First-principles data

compound; symmetry; system; functional; remark; surface energy σ [J/m^2]
orthorhombic Nb3N; Pnma, no. 62; (100) face, slab thickness = 11.0 Å; PET-MAD-S 1.6 (machine-learned potential); -; 2.46
rhombohedral KAsF6; R-3m, no. 166; (11-20) face, slab thickness = 11.2 Å; PBEsol; -; 0.07
Hf2TlC MAX phase; -; (10-10) face, slab thickness = 8.6 Å; r²SCAN; -; 2.38
BaIrNiSi2; I-4m2; (100) surface, 8.0 Å film; MACE-MPA-0 (machine-learned potential); -; 0.96
tetragonal Sc5Zn4Al; P4/mmm, no. 123; (101) face, slab thickness = 13.0 Å; PBEsol; -; 1.67
orthorhombic KCNS; Pbcm, no. 57; (010) face, slab thickness = 6.6 Å; LDA; doubtful: it includes the strain energy of another functional's geometry; 0.24
tetragonal Ta2Co; I4/mcm, no. 140; (100) face, slab thickness = 9.1 Å; HSE06; doubtful: it includes the strain energy of another functional's geometry; 3.18
CaZrO3; R3c; (11-20) surface, 8.4 Å film; MACE-MPA-0+D3(BJ) (machine-learned potential); -; 1.44
orthorhombic Ta3O7F; Cmmm, no. 65; (010) face, slab thickness = 5.3 Å; PBEsol; -; 1.47
ZrTaIr2; P4/mmm; (110) surface, 8.4 Å film; r²SCAN; -; 2.43
rhombohedral SrPbSe2; R-3m, no. 166; (11-20) face, slab thickness = 6.5 Å; SevenNet-0 (machine-learned potential); -; 0.55
Ti4MnRh3; P4/mmm; (110) surface, 10.5 Å film; PBEsol; -; 2.36